Calculated properties

Crystal, Symmetry, Theory, E_form [eV atom⁻¹], expt.
Cu2In, "C2/m, monoclinic", r²SCAN, 0.05, "Cu2In (η, P63/mmc): formation enthalpy = -24 kJ/mol"